With Boltzmann equation in PET-MAD (on a structure that the potential relaxed and DFT didn't), we obtain for FeTeS (P213) (temperature: 300, grain: 50) a free path beyond which half of the heat is carried at 300 K by the Boltzmann equation in a learned potential of 54.9 nm and a mean lattice thermal conductivity in grains of 50 nm at 300 K by the Boltzmann equation in a learned potential of 4.7 W/(m K).